Calculated properties

CaCu₂Au₂Al₈ (C2/m, no. 12) was studied in MACE-MPA-0 (machine-learned potential) (remark: doubtful: the cell and its end members may not have kept one structure), where its enthalpy of mixing ΔH_mix from the I4/mmm end members CaCu₄Al₈ and CaAu₄Al₈ equals -18.06 meV/atom.

Within r²SCAN+SOC, a neutral Ca monovacancy in CaPt₂Ga₂ (P4/nmm, no. 129) (30-atom cell) is found to have an electronic DOS in a window of about ±0.4 eV centered on the Fermi energy of 0.393 states/eV per atom.

Within r²SCAN+SOC, the (110) surface of MgSc2Hf (P4/mmm) (4.5 Å film) is found to have a work function φ of 3.34 eV.

Within r2SCAN, SnGe5 (P-4m2) is found to have an electronic DOS in a window of about ±0.4 eV centered on the Fermi energy of 0.050 states/eV per atom.

Within r2SCAN, Ca2AuP (Cm) is found to have a G_Hill of 19.28 GPa, a polycrystalline Young's modulus (Hill) of 49.90 GPa, a ν_VRH of 0.294, a longitudinal sound speed in the polycrystalline material of 3.733 km s⁻¹, a S-wave velocity of the polycrystalline material of 2.017 km s⁻¹ and a θD from elastic constants of 223.4 K.

LaCuGa3 (I4mm) was studied in BLYP (remark: doubtful: it includes the strain energy of another functional's geometry), where its enthalpy of formation equals -0.45 eV atom⁻¹.

the Sr₂NiCuP₂ (11-20) surface (P-6m2, no. 187) (9.9 Å film) was studied in AM05, where its calculated bandgap equals 0.00 eV.

Within HSE06, the BeCd₃Te₄ (100) surface (I-42m, no. 121) (15.7 Å film) is found to have a mean nearest-neighbour distance of 2.573 angstrom, a slab thickness between the outermost nuclei of 16.23 angstrom and a shortest interatomic distance of 2.376 angstrom.

Within r2SCAN, a substitutional Si impurity at the As site in In₆N₂P₃As (Cm, no. 8) (1 in 4) (remark: doubtful) is found to have a total magnetization of the cell of 0.250 Bohr magnetons and a highest spin moment of any atom of 0.055 Bohr magnetons.

Within PET-OMat-S (machine-learned potential), the La₃Mn₂N₅ (100) surface (Immm, no. 71) (7.2 Å film) (remark: not the ground state) is found to have an E_surf of 1.25 J/m².

Within HSE06, the Ti₂NbIn (110) surface (P4/mmm, no. 123) (9.4 Å film) is found to have an electronic DOS in a window of about ±0.2 eV centered on the Fermi energy of 0.950 states/eV per atom.

Within HSE06, the AgCu₄Zn₅ (110) surface (P4/mmm, no. 123) (4.0 Å film) (remark: doubtful) is found to have an electronic DOS in a window of about ±0.2 eV centered on the Fermi energy of 0.265 states/eV per atom.